DFT results

Task: estimate the DFT-r2SCAN result for Ti₃Co₂Au₃ [P6̄2m].
Answer: density of states within about 0.2 eV of the Fermi level 0.708 states/eV per atom

Q: What does MS0 give for the (101) surface plane of MgCoB [P4/nmm] (film thickness 11.9 Å)?
A: The density of states within about 0.2 eV of the Fermi level is 0.364 states/eV per atom.